r2SCAN gives BaGd₂NiO₅ [Immm, #71] a formation energy of -3.0 eV/atom. r2SCAN+rVV10 predicts that a neutral vacancy on the Y sublattice (V_Y) in SrY₂Te₄ [I4̄2d, #122] (in the yttrium-rich limit) has a formation energy of 5.8 eV. HSE06 predicts that Ca₃SnTe₄ [Pm3̄m, #221] has a computed band gap of 0.7 eV. r2SCAN predicts that ScTi₂Tc₂ [R3̄m, #166] has a largest atomic moment of 0.48 μB, a magnetisation of 0.00 T, a size of the spin polarisation at Fermi level of 0.00 % and a lead of parallel spins over the best other order of -6 meV per magnetic atom. r2SCAN predicts that the Mn₃NiSb₃ (111) surface [Pnma, #62] has a surface energy of 0.7 J/m2. r2SCAN gives Co₂NbAl [Cmcm, #63] a density of 7.49 g/cm³, an energy above competing phases of 103 meV/atom, a cohesive energy of 5.22 eV/atom and a states at Fermi level of 0.34 per eV per atom. r2SCAN+rVV10 gives Cd₃ZnTe₄ [P3m1, #156] a shear modulus of 15 GPa and a Young's modulus of 40 GPa. r2SCAN gives the (0001) surface of Sc6IrO12 [R-3] an ionization potential of 6.3 eV. r2SCAN gives Zn8Hf12N9 [P-3] a volume of 14 Å³/atom. r2SCAN predicts that Ag4Si5O12 [I-4] has a formation energy of -2.1 eV/atom. HSE06 gives LiSc₂Ti₂N₅ [P1̄, #2] a computed least direct gap of 1.79 eV and a density of 4.30 g/cm³. r2SCAN+U gives FeTi₂TaO₈ [Pmma, #51] a largest atomic moment of 3.85 μB, a magnetisation of 0.00 T and a lead of parallel spins over the best other order of -152 meV per magnetic atom.